α-cristobalite SiO2(101) with a single-silanol density of 4.9 nm⁻², band of the rock of CH3 bonded to Si (mixed with the antisymmetric Si-C stretch of CH3 bonded to Si; motion of the slab's own bonds; the 3rd highest in wavenumber of 3 such; 2 modes per cell) at the reacting site before the step O-SiMe3* + ZrCp(NMe2)3 → O-Zr(C5H5)(NMe2)2* + SiMe3(NMe2) (earlier: SiMe3(NMe2) binds at O-H and loses NMe2 as HNMe2), 1.6 nm² cell
functional: PBEsol
remark: not checked against measurements; less sure, as it couples to atoms that were held
IR band intensity per simulation cell (electric field along the surface normal): 0.1 km/mol